{"compound": "ordered Nb₀.₅Ta₀.₅Co₃", "space_group": "No. 187", "method": "GGA-PBEsol", "resistivity at 300 K [μΩ cm]": 11.8}